Computed values

crystal	space group	method	volume [Å³/atom]
PbBeB₂O₅	P2₁/c	DFT (r2SCAN)	10.2